DFT results

At the r2SCAN+rVV10 level, NdBrF2 (space group #166) shows a barrier height E_hop for site-to-site electron hopping of 0.07 eV.